{"formula": "BiCdInBr5Cl", "sg": "P1", "xc": "hybrid DFT (HSE06)", "highest zone-centre vibration of the computed cell [cm⁻¹]": 190.7, "energy of mixing from InCdBiCl6 and InCdBiBr6 in the P312 structure [meV/atom]": 0.695}
{"formula": "K2MgGeSe4", "sg": "I-42m", "case": "+2.4% biaxial strain in the (110) plane", "xc": "DFT (r2SCAN)", "energy relative to the unstrained cell [meV/atom]": 5.429, "mean in-plane stress, positive in tension [GPa]": 1.290}